Relaxed structures from a DFT study of the reaction O-H* + Sn(tBu)(NMe2)3 → O-Sn(tBu)(NMe2)2* + HNMe2 (first ligand exchange) on hydroxylated α-Al2O3(0001), with 15.3 bridging OH per nm²

They can include metastable forms, forms that only their symmetry keeps from distorting, and reference structures, such as a clean host or a free molecule. Many lattices were held, and may come from another functional. Learned potentials proposed many of the starting structures, and made any amorphous part.

A slab (49 Al, 8 C, 41 H, 2 N, 84 O and 1 Sn atoms), relaxed in r2SCAN+rVV10 with the first 35 atoms held:
185
Lattice="12.5758 0 0 -6.2879 10.891 0 0 0 27.5" pbc="T T F"
Al 0.001 0 6
Al 8.085 1.556 6
Al 3.594 3.112 6
Al -0.897 4.668 6
Al 7.187 6.224 6
Al 2.696 7.78 6
Al -1.796 9.335 6
O 11.002 0.59 6.137
O 1.299 1.069 6.137
O 3.871 1.453 6.137
O 6.511 2.146 6.137
O 9.383 2.625 6.137
O -0.621 3.009 6.137
O 2.019 3.702 6.137
O 4.892 4.181 6.137
O 7.464 4.565 6.137
O -2.472 5.258 6.137
O 0.401 5.737 6.137
O 2.972 6.121 6.137
O 5.612 6.814 6.137
O -4.091 7.293 6.137
O -1.519 7.677 6.137
O 1.121 8.369 6.137
O 3.994 8.848 6.137
O 6.565 9.233 6.137
O -3.37 9.925 6.137
O -0.498 10.404 6.137
O 2.074 10.788 6.137
Al 5.39 1.038 7.002
Al 0.899 2.594 7.002
Al 8.984 4.149 7.002
Al 4.492 5.705 7.002
Al 0.001 7.261 7.002
Al -4.49 8.817 7.002
Al 3.594 10.373 7.002
Al 2.696 0.519 7.28
Al 10.78 2.074 7.279
Al 6.289 3.631 7.279
Al 1.798 5.188 7.28
Al -2.694 6.743 7.279
Al 5.391 8.299 7.28
Al 0.898 9.854 7.278
O 4.275 0.067 8.278
O 6.788 0.559 8.276
O 9.599 0.932 8.28
O -0.214 1.624 8.281
O 2.297 2.117 8.28
O 5.108 2.488 8.279
O 7.871 3.177 8.28
O 10.382 3.67 8.278
O 0.618 4.045 8.281
O 3.378 4.733 8.281
O 5.889 5.225 8.275
O 8.701 5.599 8.278
O -1.112 6.287 8.279
O 1.397 6.781 8.274
O 4.206 7.153 8.279
O 6.97 7.847 8.278
O -3.095 8.339 8.274
O -0.283 8.71 8.275
O 2.479 9.404 8.272
O 4.993 9.896 8.275
O -4.774 10.269 8.279
Al -0.895 4.666 9.147
Al 7.186 6.222 9.148
Al 2.692 7.783 9.143
Al -1.796 9.333 9.15
Al 0.002 0 9.152
Al 8.086 1.552 9.151
Al 3.596 3.112 9.152
Al 5.389 1.036 9.607
Al 0.901 2.597 9.611
Al 8.981 4.147 9.605
Al 4.486 5.707 9.609
Al 0 7.263 9.608
Al -4.494 8.819 9.607
Al 3.592 10.372 9.606
O -1.531 7.893 10.445
O 3.806 8.743 10.447
O 8.362 0.116 10.465
O 11.189 0.477 10.467
O 1.113 0.967 10.469
O 3.871 1.679 10.463
O 6.699 2.032 10.463
O 9.198 2.517 10.464
O -0.622 3.235 10.46
O 2.206 3.592 10.479
O 4.707 4.078 10.467
O 7.467 4.787 10.46
O -2.287 5.143 10.467
O 0.216 5.637 10.477
O 2.952 6.334 10.46
O 5.804 6.698 10.455
O 8.298 7.187 10.458
O 1.315 8.259 10.451
O 6.564 9.457 10.463
O -3.186 9.813 10.466
O -0.688 10.296 10.455
Al 2.699 0.516 11.38
Al 10.782 2.071 11.377
Al 6.297 3.627 11.379
Al 1.802 5.195 11.419
Al -2.699 6.744 11.372
Al 5.388 8.293 11.39
Al 0.895 9.843 11.389
Al 12.554 0.013 11.724
Al 8.066 1.566 11.72
Al 3.579 3.132 11.718
Al -0.922 4.688 11.709
Al 7.164 6.246 11.713
Al 2.686 7.783 11.698
Al -1.808 9.355 11.72
H -0.572 6.861 12.539
O 4.239 7.317 12.496
O -0.269 8.887 12.517
O 6.931 0.441 12.588
H 4.84 0.584 12.641
O 9.611 1.097 12.563
O -0.42 1.543 12.628
O 2.464 2 12.627
H 0.342 2.149 12.64
O 5.121 2.656 12.565
O 7.669 3.091 12.626
O -2.034 3.554 12.613
H 8.426 3.703 12.646
O 0.623 4.214 12.557
O 3.188 4.656 12.638
O 6.057 5.103 12.611
H 3.924 5.297 12.608
O 8.711 5.77 12.565
O -1.304 6.221 12.622
O 6.777 7.767 12.624
O -2.94 8.22 12.6
H 7.533 8.381 12.636
O 2.286 9.296 12.642
O 5.138 9.778 12.608
O -4.764 10.44 12.566
O -2.219 10.879 12.625
O 1.583 6.689 12.676
H 3.049 9.903 12.652
H 7.239 0.137 13.444
H 2.918 1.664 13.407
H -1.614 3.222 13.413
H 6.491 4.803 13.415
H -2.541 7.95 13.431
H 5.508 9.445 13.43
H 9.772 1.357 13.47
H 5.293 2.933 13.466
H 0.783 4.436 13.474
H 8.855 6.076 13.462
H 4.247 7.454 13.468
H 0.001 8.82 13.464
H -4.606 10.712 13.471
Sn 1.716 6.81 14.644
H 1.779 3.391 14.693
H -0.763 4.656 14.806
H 4.342 5.315 14.853
H -1.285 7.21 15.055
N 3.688 7.291 15.139
N 0.44 8.405 15.098
H 1.799 10 15.134
H 5.598 6.463 15.313
H -1.562 8.929 15.394
H 3.622 9.377 15.393
C 4.553 6.173 15.495
C -0.89 8.079 15.589
H 0.13 10.419 15.555
C 1.921 3.827 15.685
C 0.913 9.654 15.67
H 2.991 4.001 15.813
C -0.396 4.753 15.831
H 5.143 8.606 15.841
C 1.095 5.09 15.933
C 4.049 8.493 15.869
H -0.574 3.799 16.348
H -1.014 5.506 16.322
H 1.616 3.072 16.425
H 4.473 5.862 16.551
H -0.934 7.873 16.672
H 1.154 9.594 16.745
H 3.753 8.487 16.932
C 1.395 5.625 17.336
H 2.458 5.842 17.478
H 0.828 6.535 17.561
H 1.112 4.869 18.082
